Simulation summary

formula, system, method, remark, result
MoO2I2* + Si* → MoO2I* + SiI* on Mo(321), -, harmonic transition-state theory on rev-vdW-DF2, "this method missed its lab check on barriers; no saddle, and the path may rise further", "200 °C forward rate constant per site at unit coverages, log10(k/s⁻¹) -9.2; 300 °C forward rate constant per site at unit coverages, log10(k/s⁻¹) -5.2; 400 °C forward rate constant per site at unit coverages, log10(k/s⁻¹) -2.4"
CHCCHCC* → CCHCC* + CH* on Ru(0001), -, harmonic transition-state theory on r²SCAN+rVV10//rev-vdW-DF2, the same calculation in rev-vdW-DF2 missed its lab check on barriers, log10 of the forward rate constant in s⁻¹ at 200 °C 0.6; log10 of the forward rate constant in s⁻¹ at 300 °C 2.8; log10 of the forward rate constant in s⁻¹ at 400 °C 4.4; log10 of the backward rate constant in site⁻¹ s⁻¹ at 300 °C and unit coverages 2.1
reaction Ir(cod)(Cp)* + H* → Ir(cod)* + CpH* on Ir(211), "cod: 1,5-cyclooctadiene", harmonic transition-state theory on RPBE//rev-vdW-DF2, "the path may rise further; only an estimate, as no saddle converged", "200 °C forward rate constant per site at unit coverages, log10(k/s⁻¹) 11.0; 300 °C forward rate constant per site at unit coverages, log10(k/s⁻¹) 11.3; 400 °C forward rate constant per site at unit coverages, log10(k/s⁻¹) 11.5; log10 of the backward rate constant in site⁻¹ s⁻¹ at 300 °C and unit coverages -15.8"
the reaction CH3C(CH3)N* → CH3C(CH2)N* + H* on Si-terminated TaSi2(10-12), -, harmonic transition-state theory on r²SCAN+rVV10//rev-vdW-DF2, the same calculation in rev-vdW-DF2 missed its lab check on barriers, log10 of the forward rate constant in s⁻¹ at 200 °C 0.7; log10 of the forward rate constant in s⁻¹ at 300 °C 2.7; log10 of the forward rate constant in s⁻¹ at 400 °C 4.1
Ti(C6H6)2(ads) → Ti(C6H6)(ads) + C6H6(ads) on Al3Ti(110) with Al termination, -, harmonic transition-state theory on r²SCAN+rVV10//rev-vdW-DF2, the same calculation in rev-vdW-DF2 missed its lab check on barriers; DFT didn't follow the whole path, log10 of the forward rate constant in s⁻¹ at 200 °C 6.4; log10 of the forward rate constant in s⁻¹ at 300 °C 7.6; log10 of the forward rate constant in s⁻¹ at 400 °C 8.5; log10 of the backward rate constant in site⁻¹ s⁻¹ at 300 °C and unit coverages -4.7; log10 of the reactive sticking probability at 300 °C -2.9
reaction Rh(cod)* → Rh(cyclo[CH2CH2CHCHCH2CHCHCH])* + H* on Rh(111), "cod: 1,5-cyclooctadiene", harmonic transition-state theory on r²SCAN+rVV10//rev-vdW-DF2, the same calculation in rev-vdW-DF2 missed its lab check on barriers; the slab's lower magnetic state isn't used, log10 of the forward rate constant in s⁻¹ at 200 °C 4.1; log10 of the forward rate constant in s⁻¹ at 300 °C 5.5; log10 of the forward rate constant in s⁻¹ at 400 °C 6.6; log10 of the backward rate constant in site⁻¹ s⁻¹ at 300 °C and unit coverages 5.4
the reaction AlH(Me-amd)* → Al(Me-amd)* + H* on Al/Sc-terminated Al3Sc(111), "Me-amd: N,N'-dimethylacetamidinate", harmonic transition-state theory on optB88-vdW//rev-vdW-DF2, the same calculation in rev-vdW-DF2 missed its lab check on barriers, log10 of the forward rate constant in s⁻¹ at 200 °C 7.3; log10 of the forward rate constant in s⁻¹ at 300 °C 8.4; log10 of the forward rate constant in s⁻¹ at 400 °C 9.2; log10 of the backward rate constant in site⁻¹ s⁻¹ at 300 °C and unit coverages 10.7
reaction Ir(acac)2* + H* → Ir(acac)* + Hacac* on Al/Ir-terminated IrAl(110), "Hacac: acetylacetone (enol), acac: acetylacetonate", harmonic transition-state theory on RPBE//rev-vdW-DF2, "the barrier may be far too high, as the path may not begin at the reactant's lowest pose; DFT didn't follow the whole path", "200 °C forward rate constant per site at unit coverages, log10(k/s⁻¹) -9.9; 300 °C forward rate constant per site at unit coverages, log10(k/s⁻¹) -5.8; 400 °C forward rate constant per site at unit coverages, log10(k/s⁻¹) -2.9; log10 of the backward rate constant in site⁻¹ s⁻¹ at 300 °C and unit coverages -4.4"
reaction H2O* + Cl* → HCl* + OH* on Mo/Si-terminated tetragonal MoSi2(110), -, harmonic transition-state theory on r²SCAN+rVV10//rev-vdW-DF2, the same calculation in rev-vdW-DF2 missed its lab check on barriers, "200 °C forward rate constant per site at unit coverages, log10(k/s⁻¹) 3.0; 300 °C forward rate constant per site at unit coverages, log10(k/s⁻¹) 4.6; 400 °C forward rate constant per site at unit coverages, log10(k/s⁻¹) 5.7; log10 of the backward rate constant in site⁻¹ s⁻¹ at 300 °C and unit coverages 11.7"
formation of Ni(TMEDA)Cl* and Al(CH3)2Cl* from Ni(TMEDA)Cl2* and Al(CH3)2* over Al/Ni-terminated NiAl(110), tmeda: tetramethylethylenediamine, harmonic transition-state theory on r²SCAN+rVV10//rev-vdW-DF2, "the same calculation in rev-vdW-DF2 missed its lab check on barriers; only an estimate, as no saddle converged; further bonds break past the saddle", "200 °C forward rate constant per site at unit coverages, log10(k/s⁻¹) 10.7; 300 °C forward rate constant per site at unit coverages, log10(k/s⁻¹) 10.8; 400 °C forward rate constant per site at unit coverages, log10(k/s⁻¹) 10.8; log10 of the backward rate constant in site⁻¹ s⁻¹ at 300 °C and unit coverages 5.6"
SiClI* → SiCl* + I* on the Si-terminated C54-TiSi2(111) surface, -, harmonic transition-state theory on optB88-vdW//rev-vdW-DF2, the same calculation in rev-vdW-DF2 missed its lab check on barriers, log10 of the forward rate constant in s⁻¹ at 200 °C 8.1; log10 of the forward rate constant in s⁻¹ at 300 °C 8.9; log10 of the forward rate constant in s⁻¹ at 400 °C 9.5; log10 of the backward rate constant in site⁻¹ s⁻¹ at 300 °C and unit coverages 8.7
CCHC(CHC)CHC* → CCHCCHC* + CHC* on Ni(111), -, harmonic transition-state theory on rev-vdW-DF2, this method missed its lab check on barriers, log10 of the forward rate constant in s⁻¹ at 200 °C 0.8; log10 of the forward rate constant in s⁻¹ at 300 °C 3.0; log10 of the forward rate constant in s⁻¹ at 400 °C 4.6; log10 of the backward rate constant in site⁻¹ s⁻¹ at 300 °C and unit coverages 4.1
reaction Ta(CH3)3Cl2* + AlH3* → Ta(CH3)3Cl* + AlH3Cl* on the Al-terminated Al3Ta(110) surface, -, harmonic transition-state theory on rev-vdW-DF2, "this method missed its lab check on barriers; an adsorbed state has a lower form, perhaps behind a barrier; a lower path, on which other bonds change too, may exist", "200 °C forward rate constant per site at unit coverages, log10(k/s⁻¹) 2.3; 300 °C forward rate constant per site at unit coverages, log10(k/s⁻¹) 4.0; 400 °C forward rate constant per site at unit coverages, log10(k/s⁻¹) 5.2"
the reaction Al(CH3CH(CH2)CH3)Cl2* → AlCl2* + CH3CH(CH2)CH3* on Al/Rh-terminated RhAl(110), -, harmonic transition-state theory on rev-vdW-DF2, this method missed its lab check on barriers; an earlier saddle may be higher, log10 of the forward rate constant in s⁻¹ at 200 °C 9.2; log10 of the forward rate constant in s⁻¹ at 300 °C 9.8; log10 of the forward rate constant in s⁻¹ at 400 °C 10.2; log10 of the backward rate constant in site⁻¹ s⁻¹ at 300 °C and unit coverages 10.1; log10 of the reactive sticking probability at 300 °C 0.0